First-principles data

When anti-CdI2-type Ta₂C (DFT-r2SCAN optimised crystal structure) is calculated with PBEsol + Boltzmann transport with a constant mean free path (remark: the same calculation in r2SCAN missed its lab check), the ordinary RH (B ∥ a, B → 0, 295 K) is -16.0 ×10⁻¹⁰ m³/C, the low-field ordinary Hall coeff. (295 K, B ∥ c, n-type negative) is -13.2 ×10⁻¹⁰ m³/C and the ordinary Hall effect (OHE) coefficient averaged over orientations at 295 K (weak field, negative for electrons) is -15.1 ×10⁻¹⁰ m³/C.
We ran PBEsol on rescaled r2SCAN geometries on a free-standing 1.64 nm diameter [111] nanowire of Mo [Im-3m] (37 atoms per repeat, 300 K, current along the wire) (remark: not checked against measurements; the k-mesh may miscount a channel) and found that its Sharvin conductance at a Fermi-level offset of -0.2 eV is 33.7 G₀, its Sharvin conductance at a Fermi-level offset of -0.1 eV is 36.3 G₀, its Sharvin conductance at a Fermi-level offset of +0.1 eV is 37.2 G₀ and its Sharvin conductance at a Fermi-level offset of +0.2 eV is 41.9 G₀.
We ran ωB97M(2)//PBE0-D3(BJ) on the gas-phase reaction FeCpMe(CO)2 → FeCpMe(CO) + CO (remark: this method missed its lab check; far from the other functionals) and found that its ΔH_diss(298 K) of the bond is 282.5 kJ/mol.
We ran GGA-PBEsol on the band of the Ge-H stretch of GeH bonded to B, Ge and two Si (one mode per cell) at the reacting site after the step BH3(g) + H* → BH2* + H2(g) (at a surface Ge atom next to Ge) on Si(001)-(2×1) surface covered with adsorbed hydrogen (cell area 2.4 nm²) (remark: the product may have lower forms) and found that its harmonic vibrational wavenumber ν̃ is 1958 cm⁻¹.